First-principles data

An O atom (bonded to 1 In and 2 Ga at 1.83 to 2.12 Å) in low-density amorphous InGaZnO4 (4.75 g/cm³) (undefected host, quenched structure no. 2) was studied in LAK on r²SCAN geometries (remark: such values missed their lab check; a learned potential made the glass), where its C_Q (e²qQ/h) of ¹⁷O equals 4.68 MHz.